First-principles data

Ga3AsSb2 (I-4m2)
functional: LDA
atomic volume: 26 Å³/atom